First-principles data

| Formula | Space group | Case | Theory | Remark | Result |
|---|---|---|---|---|---|
| the aqueous cleavage of the Nb-O bond of NbO(OH)2-ONbO(OH)2 (a cluster model of Nb2O5) by F⁻ | - | 3 further explicit waters, etchant at 1 mol/L, a path on which the metal first binds the new group | r2SCAN-D4/SMD//B3LYP-D4 | this method missed its lab check; the metal has fewer neighbors than in many solids, so may react far more easily than its film; the metal may hold too few waters; ωB97M-V's barriers on metals are below measured ones; forms with a further bridge, which can be much lower, were left out | Gibbs energy barrier at 25 °C (largest rise from the reactants or any minimum reached first) 44.7 kJ/mol; log10 of the Eyring rate per bond in s⁻¹ (25 °C, 1 mol/L of etchant) 5.0 |
| cobalt aluminide | Pm-3m | freestanding 0.85-nm-diameter nanowire oriented along the [110] direction, 20-atom Al<sub>10</sub>Co<sub>10</sub> repeat unit | RPBE on rescaled PBEsol geometries | not checked against measurements | excess energy over the bulk crystal (0 K) 0.838 eV/atom; excess energy per nominal surface area (0 K) 2.44 J/m² |
| isolated neutral Sc–Re atom pair | - | lowest-energy electronic solution found | scalar-relativistic r2SCAN | - | highest occupied orbital energy (0.7 Å apart) -4.26 eV; highest occupied orbital energy (0.8 Å apart) -5.02 eV; highest occupied orbital energy (0.9 Å apart) -6.10 eV; highest occupied orbital energy (1 Å apart) -5.56 eV; highest occupied orbital energy (1.1 Å apart) -5.22 eV; highest occupied orbital energy (1.2 Å apart) -4.63 eV |
| SiH<sub>2</sub>Cl<sub>2</sub> over chlorinated rutile TiO<sub>2</sub>(110) bearing Cl at 2.6 nm⁻² in terminal and 2.6 nm⁻² in bridging sites | - | coverage 0.87 per nm², reacted: split into SiHCl2 (on O) and H (on Cl), 1 Si-H bond opened | RPBE-D3//r2SCAN+rVV10 | not checked against measurements; depends on the slab's thickness; other products may be lower | reactive adsorption energy from the gas (negative if exothermic) -0.62 eV |